First-principles data

When PdSeS (P3m1) is calculated with RPA@r2SCAN, the energy of mixing from PdSe2 and PdS2 in the P-3m1 structure is 2.973 meV/atom. When Pd₄SeS₇ (P3m1, trigonal) is calculated with PET-OMat-S (machine-learned potential) (remark: doubtful: it includes the strain energy of another functional's geometry), the energy of mixing from PdSe2 and PdS2 in the P-3m1 structure is 3.218 meV/atom.